Computed values

| Compound | Case | Theory | Remark | ΔE$_{a}$,app (covered − clean), with gas-phase reference states [eV] |
|---|---|---|---|---|
| loss of one F atom from adsorbed MoF$_{6}$ to the Mo(110) surface, leaving MoF$_{5}$* and F*, at a boron precoverage of 23.2 atoms per nm² | simulation cell of 1.12 nm² in the surface plane | rev-vdW-DF2 | this method missed its lab check on clean surfaces' barriers; only an estimate, as no saddle converged; the clean surface's value is doubtful | 1.29 |
| the reaction SiCl* + H* → HCl* + Si* on Si-terminated tetragonal MoSi2(112) precovered with 7.3 Si per nm² | 1.24 nm² cell | r2SCAN+rVV10//rev-vdW-DF2 | the same calculation in rev-vdW-DF2 missed its lab check on clean surfaces' barriers; the barrier may be too high, as the path starts above the reactants' lowest state; the surface itself rearranges; the layer rearranges into a lower form than its reference; the search may have missed a lower arrangement of the layer | 0.51 |
| the reaction HF* → F* + H* on Ru(0001) precovered with 9.8 O per nm² | 1.02 nm² cell | RPBE//rev-vdW-DF2 | it binds differently on the clean surface | 0.54 |
| reaction Cu(hfac)2* → Cu(CF3C(O)CC(CF3)O)(hfac)* + H* on Al-terminated θ-CuAl2(001) precovered with 21.9 Cu per nm² | 1.83 nm² cell, hfac: hexafluoroacetylacetonate | RPBE//rev-vdW-DF2 | the surface itself rearranges; counts from the reactant's rearranged layer; the layer is metastable; it binds differently on the clean surface | 2.36 |
| RhH(PF$_{3}$)$_{4}$(a) → RhH(PF$_{3}$)$_{3}$(a) + PF$_{3}$(a) on phosphorus-precovered rhodium (111) at 5.1 P nm⁻² | simulation cell of 1.57 nm² in the surface plane | r2SCAN+rVV10//rev-vdW-DF2 | the same calculation in rev-vdW-DF2 missed its lab check on clean surfaces' barriers; the slab's lower magnetic state isn't used; it binds differently on the clean surface; the clean surface's cell may differ in width; the clean surface's value is doubtful | 2.56 |
| dissociation of adsorbed HCl into Cl* and H* on Ir(111) at a Cl precoverage of 6.8 nm⁻² | simulation cell of 1.03 nm² in the surface plane | optB88-vdW//rev-vdW-DF2 | the same calculation in rev-vdW-DF2 missed its lab check on clean surfaces' barriers; it binds differently on the clean surface | -0.01 |
| the reaction Ni(acac)* → Ni* + acac* on Al/Ni-terminated NiAl(110) precovered with 12.8 Al per nm² | 0.94 nm² cell, acac: acetylacetonate | rev-vdW-DF2 | this method missed its lab check on clean surfaces' barriers; it binds differently on the clean surface | -2.33 |
| decomposition of adsorbed SiH$_{4}$ to adsorbed SiH$_{3}$ and adsorbed H on silicon-terminated C54 TiSi$_{2}$(111) with 7.3 preadsorbed chlorine atoms per square nanometer | simulation cell of 1.36 nm² in the surface plane | RPBE//rev-vdW-DF2 | the layer has a lower arrangement that the search missed; the surface itself rearranges; counts from the reactant's rearranged layer; the top may be too high, as its layer is in a higher form than the reactant's; may include a further rebuilding of the surface; the clean surface's value is doubtful; it binds differently on the clean surface | 0.97 |